Computed values

tetragonal tungsten oxytetrabromide (WOBr4) (#79) | r²SCAN+D4 | formation energy from the elements: -1.00 eV/atom; vs measured: formation enthalpy = -551.5 kJ/mol, or -0.9527 eV/atom (single crystal)
LaPdIn2 (Cmcm) | r2SCAN meta-GGA | ω_max(Γ) without LO-TO splitting: 154 1/cm | lowest optic-mode frequency ω_opt,min: 67 1/cm | La vibrational wavenumber (in phase with its own images): 98 1/cm
rhombohedral sodium copper arsenide (NaCu4As2) (#166) | r2SCAN meta-GGA | formation energy from the elements: -0.19 eV/atom
tetragonal sodium beryllium arsenide (NaBe2As2) (#139) | r²SCAN+rVV10 | total magnetic moment per atom: 0.00 Bohr magnetons per atom
Zn(BrO3)2 (P3) | r²SCAN+rVV10 | total magnetic moment per atom: 0.00 Bohr magnetons per atom
tetragonal HfZrAu intermetallic (#107) | r2SCAN meta-GGA | V/N: 20.7 Å^3/atom
KIO3 (R3) | r2SCAN meta-GGA (remark: with a line 81% as strong at 720 cm⁻¹) | frequency of the most intense Raman mode in the 700–1400 cm⁻¹ range: 751 1/cm
Tc6RuRh (Amm2) | r2SCAN meta-GGA | total magnetic moment per atom: 0.00 Bohr magnetons per atom
orthorhombic HfPd5 intermetallic (#65) | linear response in PBEsol | λ_ep: 0.10
orthorhombic cesium lithium titanium selenide (CsLiTiSe3) (#36) | r²SCAN+rVV10 | V/N: 26.2 Å^3/atom
chalcopyrite magnesium silicon nitride, temperature: 300 | r²SCAN+rVV10 | largest principal value of the r2SCAN BTE lattice thermal conductivity tensor at 300 K: 67.30 W/(m·K) | directionally averaged lattice thermal conductivity κ_l at 300 K for a monoisotopic composition (Peierls–Boltzmann equation, r2SCAN): 69.27 W/(m·K) | four-phonon (4ph) share of scattering among the phonons responsible for heat transport at 300 K from the Peierls–Boltzmann equation in r2SCAN: 2 % | mean free path above which phonons carry half of the heat at 300 K (Boltzmann transport, r²SCAN): 125.8 nm
rhombohedral scandium thallium carbide (Sc2TlC) (#160) | PBEsol with the coupling to phonons | linear specific heat coefficient: 8.57 mJ/(mol K²)
ScOCl (R-3m) | r2SCAN meta-GGA | V/N: 16.9 Å^3/atom
Hg2Sn3S8 (C2/m) | r²SCAN+rVV10, from the elastic constants | polycrystalline longitudinal sound velocity: 3.76 km/s | polycrystalline transverse sound velocity: 1.97 km/s | Debye characteristic temperature from elastic data: 214 K
orthorhombic lithium nickel phosphide (Li2NiP2) (#63) | r²SCAN, of the electrons alone, at long wavelengths | refractive index anisotropy (Δn): 0.963 | refraction index: 3.160
KPdH2 (Cmcm) | r²SCAN+rVV10 | current spin polarization P (majority minus minority): 0.0 % | rms Fermi velocity: 3.60 10⁵ m/s | minimum plasma frequency over all directions: 0.71 eV | resistivity–mean free path product: 29.0 10⁻¹⁶ Ω m² | resistivity–mean free path product along the most favorable axis: 15.9 10⁻¹⁶ Ω m² | ρ × λ (worst-case axis): 131.6 10⁻¹⁶ Ω m²
O3-NaRhO2, temperature: 300 | Boltzmann equation in PET-MAD (on a structure that the potential relaxed and DFT didn't) | average lattice thermal conductivity at 300 K from the Boltzmann transport equation with a machine-learned potential: 37.50 W/(m·K) | phonon thermal conductivity in the direction of highest conductivity at 300 K from Boltzmann transport calculations with an ML potential: 51.20 W/(m·K) | phonon thermal conductivity κ_ph in the direction where it is lowest, from the Boltzmann equation with an ML potential at 300 K: 10.3 W/(m·K) | ratio of maximum to minimum directional lattice thermal conductivity at 300 K from the Boltzmann transport equation with a machine learning interatomic potential: 4.94 | κ_L,avg (300 K, isotopically pure, BTE, MLIP): 37.60 W/(m·K) | phonon ⟨Γ/ω⟩ at 300 K (MLIP, BTE): 1.2 %
orthorhombic CsRbAu intermetallic (#62) | r2SCAN meta-GGA | density ρ: 4.95 g/cm^3 | energy relative to competing phases: 49 meV per atom | cohesive energy of the solid: 1.82 eV/atom | density of states at the Fermi level: 0.91 per eV per atom
hexagonal LaNi2Al3 intermetallic (#191) | r2SCAN meta-GGA | room-temperature resistivity: 25.8 micro-ohm cm
rhombohedral lithium beryllium germanide (Li2BeGe) (#160) | DFT (PBEsol) | V/N: 13.7 Å^3/atom
orthorhombic SnGeF4 (#20) | r²SCAN+rVV10 | total magnetic moment per atom: 0.00 Bohr magnetons per atom
orthorhombic In3AsSe3 (#25) | r²SCANh | computed lowest direct bandgap: 1.09 eV | density ρ: 5.21 g/cm^3
DyTl2In (P4/mmm) | r2SCAN meta-GGA (remark: 4f moments left out) | total magnetic moment per atom: 0.00 Bohr magnetons per atom
orthorhombic rubidium fluoride (RbF3) (#58) | r²SCAN+rVV10 | formation energy from the elements: -1.59 eV/atom
LuZn12 (I4/mmm) | r2SCAN meta-GGA | V/N: 14.9 Å^3/atom
SrMgZn4P4 (C2/m) | r2SCAN meta-GGA | density ρ: 4.34 g/cm^3 | energy relative to competing phases: 28 meV per atom | cohesive energy of the solid: 2.93 eV/atom
tetragonal Ra2IBrF2 (#99) | r2SCAN meta-GGA | ε(0): 8.9
cubic NiRhIr6 intermetallic (#225) | r2SCAN meta-GGA | total magnetic moment per atom: 0.34 Bohr magnetons per atom
triclinic RbReO2Cl4 (#1) | the Bethe-Salpeter equation (on r²SCAN's bands) | lowest singlet exciton binding energy from the Bethe–Salpeter equation: 1.580 eV | exciton singlet–triplet splitting: 94.1 meV
orthorhombic ThSn2 intermetallic (#63) | r2SCAN meta-GGA | total magnetic moment per atom: 0.00 Bohr magnetons per atom
monoclinic cesium niobium molybdenum oxide (CsNbMoO6) (#9) | r2SCAN meta-GGA | largest squared coupling factor of the longitudinal thickness mode: 35.8 % | piezoelectric charge coefficient d_33 along the direction of its maximum: 65.7 pC/N | maximum longitudinal piezoelectric constant e_33: 3.72 C/m² | maximum effective transverse piezoelectric coefficient e31,f: 4.44 C/m² | piezoelectric voltage coefficient g_33 along the direction of its maximum: 114.5 mV m/N | maximum piezoelectric energy-harvesting FOM (e31,f)²/(ε_0ε_r): 45.7 GPa
monoclinic LuCI (#14) | r²SCAN+rVV10 | width of the spectral range with hyperbolic behavior: 0.80 eV | C* value in CIELAB colour space: 13 | CIELAB lightness: 54 | CIE a*: 7 | b*: 11 | solar-weighted absorptance of a planar surface: 65 %